First-principles data

crystal  symmetry  functional  remark  highest zone-center phonon [cm⁻¹]
LaCN  C2/m  GGA-PBEsol  doubtful: the cell isn't fully relaxed; without LO-TO splitting  1736